RPBE run on threefold-coordinated Si atom bonded to two Si and one O, close to the interface of HfO2/SiO2 on Si(001), 0.6 Å into the Si from interface 1, the upper (001) face of Si against SiO2, total charge 0, reaction: Si-H + NH3 → Si-NH2 + H2 (remark: one path at one site in one model; an end point may not be fully relaxed; not checked against measurements) finished: energy of the initial state with respect to a lone neutral passivated site and a free NH3 molecule = 1.25 eV, transition-state energy ETS referenced to the isolated neutral passivated dangling bond and NH3(g) = 2.37 eV, E_final − [E(isolated neutral passivated site) + E(NH3, gas)] = 1.17 eV